r²SCAN gives a Zn atom (bonded to 4 O; to 5 O without the defect; 2.30 Å from the defect) at interstitial H (charge +1; as a hydroxyl; nearest metals Zn at 2.3 Å, Zn at 2.4 Å, Zn at 2.5 Å, In at 2.5 Å and In at 2.7 Å) in InGaZnO4 in the amorphous phase (remark: not checked against measurements; a learned potential made the glass; without the cell's charged background, about 0.2 eV higher per unit of positive charge; with the core hole its sign may differ) a Zn 1s XPS binding energy shift (initial-state approximation) referenced to the mean of all Zn sites in the defect-free film of 0.30 eV and a Zn 1s binding energy shift in the initial-state approximation, relative to the same atom without the defect of 0.22 eV. r²SCAN predicts that a Zn atom (with a share of the trapped electrons; neighbours O at 1.92 and 1.94 Å; nearest metal Zn at 2.39 Å; 1.74 Å from the defect) at an O vacancy holding one H (charge -1; as H on metal; the missing O was bonded to 1 In and 3 Zn; nearest metals Zn at 1.5 Å, Zn at 1.7 Å, Zn at 1.8 Å, Zn at 2.6 Å and Zn at 2.9 Å) in amorphous InZnO_x (In/Zn = 1/3) (remark: not checked against measurements; a learned potential made the glass; metals trap two of the electrons, and in HSE06 such forms are almost never as stable as charge +1; without the cell's charged background, about 0.2 eV higher per unit of positive charge; with the core hole its sign may differ) has a Zn 1s XPS binding energy shift (initial-state approximation) referenced to the mean of all Zn sites in the defect-free film of 1.28 eV and a Zn 1s binding energy shift in the initial-state approximation, relative to the same atom without the defect of 1.35 eV. r²SCAN predicts that a Zn atom (bonded to 4 O; 3.95 Å from the defect) at an O vacancy (charge 0; the missing O was bonded to 2 In, 1 Ga and 1 Zn; nearest metals Ga at 1.6 Å, In at 1.8 Å, Zn at 2.3 Å, In at 2.7 Å and In at 3.5 Å) in amorphous mixed oxide of indium, gallium and zinc in the atomic proportions 5:1:6 (remark: not checked against measurements; a learned potential made the glass; with the core hole its sign may differ) has a Zn 1s XPS binding energy shift (initial-state approximation) referenced to the mean of all Zn sites in the defect-free film of -0.13 eV and a Zn 1s binding energy shift in the initial-state approximation, relative to the same atom without the defect of 0.07 eV. r²SCAN gives a Zn atom (bonded to 4 O; 3.43 Å from the defect) at interstitial H (charge -1; as a hydroxyl; nearest metals Zn at 2.5 Å, Zn at 2.5 Å, Zn at 2.6 Å, Zn at 2.6 Å and In at 2.7 Å) in amorphous InZnO_x (In/Zn = 1/2) (remark: not checked against measurements; a learned potential made the glass; it may ionize in a larger cell; metals trap two of the electrons, and in HSE06 such forms are almost never as stable as charge +1; without the cell's charged background, about 0.2 eV higher per unit of positive charge; with the core hole its sign may differ) a Zn 1s XPS binding energy shift (initial-state approximation) referenced to the mean of all Zn sites in the defect-free film of 0.18 eV and a Zn 1s binding energy shift in the initial-state approximation, relative to the same atom without the defect of -0.02 eV. r²SCAN predicts that a Zn atom (bonded to 5 O; to 4 O without the defect; 3.95 Å from the defect) at interstitial H (charge -1; as a hydroxyl; nearest metals In at 2.6 Å, In at 2.6 Å, Zn at 2.7 Å, In at 2.7 Å and In at 2.9 Å) in amorphous InZnO_x (In/Zn = 1/1) (remark: not checked against measurements; a learned potential made the glass; it may ionize in a larger cell; metals trap two of the electrons, and in HSE06 such forms are almost never as stable as charge +1; without the cell's charged background, about 0.2 eV higher per unit of positive charge; with the core hole its sign may differ) has a Zn 1s XPS binding energy shift (initial-state approximation) referenced to the mean of all Zn sites in the defect-free film of 0.08 eV and a Zn 1s binding energy shift in the initial-state approximation, relative to the same atom without the defect of -0.11 eV. r²SCAN gives a Zn atom (bonded to 4 O; to 5 O without the defect; 2.27 Å from the defect) at an O vacancy holding one H (charge +1; as H on metal; the missing O was bonded to 1 In and 3 Zn; nearest metals Zn at 1.8 Å, In at 2.1 Å, Zn at 2.3 Å, Zn at 2.5 Å and Zn at 3.6 Å) in amorphous mixed oxide of indium, gallium and zinc in the atomic proportions 1:1:2 (remark: not checked against measurements; a learned potential made the glass; without the cell's charged background, about 0.2 eV higher per unit of positive charge; with the core hole its sign may differ) a Zn 1s XPS binding energy shift (initial-state approximation) referenced to the mean of all Zn sites in the defect-free film of 0.77 eV and a Zn 1s binding energy shift in the initial-state approximation, relative to the same atom without the defect of 0.69 eV. r²SCAN gives a Zn atom (bonded to 5 O; to 4 O without the defect; 3.92 Å from the defect) at interstitial H (charge -1; as H on metal; nearest metals Zn at 1.6 Å, Zn at 1.9 Å, Zn at 2.4 Å, Zn at 2.4 Å and Zn at 2.9 Å) in amorphous InZnO_x (In/Zn = 1/5) (remark: not checked against measurements; a learned potential made the glass; usually not the lowest form at this charge; without the cell's charged background, about 0.2 eV higher per unit of positive charge; with the core hole its sign may differ) a Zn 1s XPS binding energy shift (initial-state approximation) referenced to the mean of all Zn sites in the defect-free film of -0.10 eV and a Zn 1s binding energy shift in the initial-state approximation, relative to the same atom without the defect of -0.15 eV. r²SCAN predicts that a Zn atom (bonded to 4 O; 3.49 Å from the defect) at an O vacancy holding one H (charge -1; as H on metal; the missing O was bonded to 1 In and 3 Zn; nearest metals Ga at 1.5 Å, In at 1.8 Å, Zn at 2.5 Å, Zn at 2.6 Å and Zn at 3.3 Å) in amorphous mixed oxide of indium, gallium and zinc in the atomic proportions 1:1:4 (remark: not checked against measurements; a learned potential made the glass; metals trap two of the electrons, and in HSE06 such forms are almost never as stable as charge +1; without the cell's charged background, about 0.2 eV higher per unit of positive charge; with the core hole its sign may differ) has a Zn 1s XPS binding energy shift (initial-state approximation) referenced to the mean of all Zn sites in the defect-free film of 0.15 eV and a Zn 1s binding energy shift in the initial-state approximation, relative to the same atom without the defect of 0.00 eV. r²SCAN predicts that a Zn atom (bonded to 4 O; 2.86 Å from the defect) at interstitial H (charge +1; as a hydroxyl; nearest metals Ga at 2.7 Å, In at 2.8 Å, In at 2.8 Å, In at 2.8 Å and Zn at 2.9 Å) in amorphous mixed oxide of indium, gallium and zinc in the atomic proportions 3:1:2 (remark: not checked against measurements; a learned potential made the glass; includes a lasting rearrangement of the glass; without the cell's charged background, about 0.2 eV higher per unit of positive charge; with the core hole its sign may differ) has a Zn 1s XPS binding energy shift (initial-state approximation) referenced to the mean of all Zn sites in the defect-free film of 0.74 eV and a Zn 1s binding energy shift in the initial-state approximation, relative to the same atom without the defect of 0.10 eV. r²SCAN predicts that a Zn atom (bonded to 4 O and 1 H; to 4 O without the defect; 1.71 Å from the defect) at interstitial H (charge -1; as H on metal; nearest metals Zn at 1.6 Å, Zn at 1.7 Å, Ga at 2.3 Å, Zn at 2.8 Å and In at 3.1 Å) in amorphous In-Ga-Zn oxide (In:Ga:Zn = 1:3:6) (remark: not checked against measurements; a learned potential made the glass; usually not the lowest form at this charge; without the cell's charged background, about 0.2 eV higher per unit of positive charge; with the core hole its sign may differ) has a Zn 1s XPS binding energy shift (initial-state approximation) referenced to the mean of all Zn sites in the defect-free film of 0.07 eV and a Zn 1s binding energy shift in the initial-state approximation, relative to the same atom without the defect of -0.31 eV. r²SCAN predicts that a Zn atom (bonded to 4 O; 3.74 Å from the defect) at interstitial H (charge +1; as a hydroxyl; nearest metals Zn at 2.5 Å, Zn at 2.7 Å, Zn at 2.8 Å, Ga at 2.8 Å and Ga at 3.1 Å) in amorphous GaZnO_x (Ga/Zn = 1/2) (remark: not checked against measurements; a learned potential made the glass; includes a lasting rearrangement of the glass; without the cell's charged background, about 0.2 eV higher per unit of positive charge; with the core hole its sign may differ) has a Zn 1s XPS binding energy shift (initial-state approximation) referenced to the mean of all Zn sites in the defect-free film of -0.10 eV and a Zn 1s binding energy shift in the initial-state approximation, relative to the same atom without the defect of 0.08 eV. r²SCAN gives a Zn atom (bonded to 4 O; 2.93 Å from the defect) at interstitial H (charge +1; as a hydroxyl; nearest metals Zn at 2.3 Å, Zn at 2.4 Å, Zn at 2.5 Å, Zn at 2.7 Å and Zn at 2.7 Å) in amorphous GaZnO_x (Ga/Zn = 1/5) (remark: not checked against measurements; a learned potential made the glass; includes a lasting rearrangement of the glass; without the cell's charged background, about 0.2 eV higher per unit of positive charge; with the core hole its sign may differ) a Zn 1s XPS binding energy shift (initial-state approximation) referenced to the mean of all Zn sites in the defect-free film of -0.01 eV and a Zn 1s binding energy shift in the initial-state approximation, relative to the same atom without the defect of -0.11 eV.